PW6B95-D3(BJ)//ωB97X-D3(BJ) gives the gas-phase reaction of Al(N(CH3)2)3 with CH3 to form Al(CH3NCH2)(N(CH3)2)2 and CH4 (remark: the same calculation in ωB97M-V missed its lab check on activation energies) a ΔH‡(298 K) relative to separated reactants on the doublet surface of 21.9 kJ mol⁻¹.

ωB97M-V//ωB97X-D3(BJ) predicts that the gas-phase abstraction reaction of H atoms with W(CH3)6 to give W(CH2)(CH3)5 and H2 (remark: this method missed its lab check on activation energies) has a ΔH‡(298 K) relative to separated reactants on the doublet surface of 21.6 kJ mol⁻¹.

ωB97M-V//ωB97X-D3(BJ) gives the gas-phase protolysis Ti(N(CH3)2)3Cp + N2H4 → Ti(N(CH3)2)3(NH2NH) + CpH (remark: this method missed its lab check on activation energies; part of the path wasn't followed, so the barrier may be higher) a ΔH‡ (298 K, singlet path, vs. separated reactants) of 85.7 kJ mol⁻¹.

PW6B95-D3(BJ)//ωB97X-D3(BJ) gives the gas-phase oxidative addition Ru(chd)(CO)2 + HF → RuH(chd)F(CO)2 (chd: 1,3-cyclohexadiene) (remark: the same calculation in ωB97M-V missed its lab check on activation energies) a ΔH‡ (298 K, singlet path, vs. separated reactants) of 88.9 kJ mol⁻¹.

PW6B95-D3(BJ)//ωB97X-D3(BJ) (ωB97X-V for some structures) predicts that the gas-phase ligand exchange MoCp(CO)2(NO) + Al(CH3)3 → Mo(CH3)(CO)2(NO) + Al(CH3)2Cp (remark: not checked against measurements; the saddle lies below the separated products) has a ΔH‡ (298 K, singlet path, vs. separated reactants) of 183.7 kJ mol⁻¹.

r²SCAN-D4//ωB97X-D3(BJ) predicts that the gas-phase reaction of Rh(CH2CHCH2)(CO) with N2H4 giving the oxidative-addition product Rh(CH2CHCH2)(NH2)2(CO) (remark: the same calculation in ωB97M-V missed its lab check on activation energies; spin-contaminated) has a ΔH‡ (298 K, singlet path, vs. separated reactants) of 10.4 kJ mol⁻¹.

r²SCAN-D4//ωB97X-D3(BJ) predicts that the gas-phase reaction of RhCl(PF3) with HBr giving the oxidative-addition product RhHBrCl(PF3) (remark: the same calculation in ωB97M-V missed its lab check on activation energies) has a 298 K activation enthalpy for the triplet channel measured from the separated-reactant asymptote of -43.4 kJ mol⁻¹.

PW6B95-D3(BJ)//ωB97X-D3(BJ) predicts that the gas-phase protolysis Ni(Me-amd)2 + HCOOH → Ni(Me-amd)(HCOO) + HMe-amd (HMe-amd: N,N'-dimethylacetamidine, Me-amd: N,N'-dimethylacetamidinate) (remark: the same calculation in ωB97M-V missed its lab check on activation energies; the saddle lies below the separated products; spin-contaminated) has a ΔH‡ (298 K, singlet path, vs. separated reactants) of -37.3 kJ mol⁻¹.

PW6B95-D3(BJ)//ωB97X-D3(BJ) predicts that the metathesis reaction GaHF2 + SiH4 → GaH2F + SiH3F in the gas phase (remark: not checked against measurements) has a ΔH‡ (298 K, singlet path, vs. separated reactants) of 16.8 kJ mol⁻¹.

PW6B95-D3(BJ)//ωB97X-D3(BJ) predicts that the gas-phase protolysis WH2Cp2 + CH3CH2OH → WH(CH3CH2O)Cp2 + H2 (remark: the same calculation in ωB97M-V missed its lab check on activation energies) has a ΔH‡ (298 K, singlet path, vs. separated reactants) of 220.4 kJ mol⁻¹.

ωB97M-V//ωB97X-D3(BJ) predicts that the gas-phase protolysis MoH2(EtCp)2 + HCl → MoH2(EtCp)Cl + EtCpH (EtCpH: 1-ethylcyclopentadiene) (remark: this method missed its lab check on activation energies; the saddle lies below the separated products) has a ΔH‡ (298 K, singlet path, vs. separated reactants) of 110.4 kJ mol⁻¹.

ωB97M-V//ωB97X-D3(BJ) gives the gas-phase reaction InF3 + CH3SH → In(CH3S)F2 + HF (remark: this method missed its lab check on activation energies; the saddle lies below the separated products) a ΔH‡ (298 K, singlet path, vs. separated reactants) of -65.1 kJ mol⁻¹.

r²SCAN-D4//ωB97X-D3(BJ) predicts that the gas-phase abstraction reaction of Br atoms with B(CH3)3 to give B(CH2)(CH3)2 and HBr (remark: the same calculation in ωB97M-V missed its lab check on activation energies; the saddle lies below the separated products) has a ΔH‡(298 K) relative to separated reactants on the doublet surface of 0.3 kJ mol⁻¹.

r²SCAN-D4//ωB97X-D3(BJ) predicts that the gas-phase silylation BBr3 + Si2Cl6 → BBr2SiCl3 + SiBrCl3 (remark: not checked against measurements) has a ΔH‡ (298 K, singlet path, vs. separated reactants) of 234.9 kJ mol⁻¹.

PW6B95-D3(BJ)//ωB97X-D3(BJ) gives the gas-phase reaction SiHI2OCH3 + CH3OH → SiI2(OCH3)2 + H2 (remark: the same calculation in ωB97M-V missed its lab check on activation energies) a ΔH‡ (298 K, singlet path, vs. separated reactants) of 105.6 kJ mol⁻¹.

PBE0-D3(BJ)//ωB97X-D3(BJ) predicts that the gas-phase protolysis SiH2I2 + CH3SH → SiHI2SCH3 + H2 (remark: the same calculation in ωB97M-V missed its lab check on activation energies) has a ΔH‡ (298 K, singlet path, vs. separated reactants) of 142.4 kJ mol⁻¹.